When ordered Hf0.5Ti0.5Ge in #38 (ε_biax = +2% in the (001) plane) is calculated with PBEsol, the maximum first-shell bond length around titanium is 3.027 Å and the out-of-plane strain normal to (001) is -2.556 %.
When ordered Hf0.5Zr0.25Ti0.25O2 in #3 (ε_biax = +2% in the (001) plane) is calculated with PBEsol, the maximum first-shell bond length around titanium is 1.994 Å and the out-of-plane strain normal to (001) is -2.498 %.
We ran PBE on TiTaO4 in Cmmm (-1% uniaxial strain along [010]) and found that its maximum first-shell bond length around titanium is 2.026 Å and its ⟨ε⊥⟩ is 0.193 %.
We ran PBEsol on TaTi3Si4 in #47 (-1.6% uniaxial deformation along [100]) and found that its maximum first-shell bond length around titanium is 2.906 Å and its ⟨ε⊥⟩ is 0.533 %.
We ran PBE on Bi2TiFeO6 in #38 (ε_biax = -4.5% in the (001) plane) and found that its maximum first-shell bond length around titanium is 1.868 Å and its out-of-plane strain normal to (001) is 7.434 %.
We ran PBE on ordered Ba0.5Sr0.5TiO3 in #6 (+1.5% uniaxial deformation along [100]) and found that its maximum first-shell bond length around titanium is 2.255 Å and its ⟨ε⊥⟩ is -0.552 %.
We ran r²SCAN on Ti4MoAl3 in #8 (ε_biax = -3% in the (100) plane) and found that its maximum first-shell bond length around titanium is 3.175 Å and its out-of-plane strain normal to (100) is 3.531 %.
When Ti2RuIrO8 in #35 (-2% uniaxial deformation along [010]) is calculated with PBE, the maximum first-shell bond length around titanium is 2.059 Å and the ⟨ε⊥⟩ is 0.552 %.
We ran PBEsol on Ti3VO8 in #12 (ε_biax = -1.5% in the (100) plane) and found that its maximum first-shell bond length around titanium is 1.984 Å and its out-of-plane strain normal to (100) is 1.881 %.
When Hf2ZrTiN4 in P2/m (-1% biaxial strain in the (001) plane) is calculated with PBEsol, the maximum first-shell bond length around titanium is 2.197 Å and the out-of-plane strain normal to (001) is 0.859 %.
We ran PBEsol on Sr3SnTi2O9 in Cmmm (+0.8% biaxial strain in the (001) plane) and found that its maximum first-shell bond length around titanium is 1.976 Å and its out-of-plane strain normal to (001) is -0.464 %.
We ran PBE on TiSnS4 in #74 (-1% uniaxial deformation along [010]) and found that its maximum first-shell bond length around titanium is 2.499 Å and its ⟨ε⊥⟩ is 0.253 %.
We ran PBE on C49 TiSi2 in Cmcm (-2% uniaxial strain along [010]) and found that its maximum first-shell bond length around titanium is 2.801 Å and its ⟨ε⊥⟩ is 0.335 %.
We ran LDA on TiMo in C2/m (+0.75% uniaxial strain along [001]) and found that its maximum first-shell bond length around titanium is 3.343 Å and its ⟨ε⊥⟩ is -0.222 %.
When Zr3Ti4N7 in #71 (ε_biax = -1% in the (100) plane) is calculated with PBE, the maximum first-shell bond length around titanium is 2.212 Å and the out-of-plane strain normal to (100) is 0.633 %.
We ran PBEsol on Ba2SrTi3O9 in #65 (5 GPa) and found that its maximum first-shell bond length around titanium is 1.979 Å and its volume strain εV is -2.559 %.
We ran r²SCAN on Ti3Cu2Al in Pmmn (+1.6% uniaxial strain along [010]) and found that its maximum first-shell bond length around titanium is 3.025 Å.
We ran PBEsol on TiVO4 in Pc (-3% biaxial strain in the (010) plane) and found that its maximum first-shell bond length around titanium is 1.965 Å and its out-of-plane strain normal to (010) is 3.373 %.
When TiSiO4 in #65 (-1.5% uniaxial deformation along [100]) is calculated with PBE, the maximum first-shell bond length around titanium is 2.013 Å and the ⟨ε⊥⟩ is 0.265 %.
We ran PBE on ordered Zr0.25Ti0.75Si in #6 (-1% uniaxial deformation along [010]) and found that its maximum first-shell bond length around titanium is 2.877 Å and its ⟨ε⊥⟩ is 0.301 %.
When TiMoSi2 in #31 is calculated with PBEsol, the maximum first-shell bond length around titanium is 2.661 Å.
When KTiOTe in #25 (ε_biax = +2% in the (010) plane) is calculated with PBE, the maximum first-shell bond length around titanium is 1.956 Å and the out-of-plane strain normal to (010) is -2.050 %.
When TiMoS4 in #10 (ε_biax = +3% in the (001) plane) is calculated with PBE+D3(BJ), the maximum first-shell bond length around titanium is 2.430 Å and the out-of-plane strain normal to (001) is -1.273 %.
We ran PBE on TiPtSi in #62 (ε_biax = +0.8% in the (001) plane) and found that its maximum first-shell bond length around titanium is 3.397 Å and its out-of-plane strain normal to (001) is -0.566 %.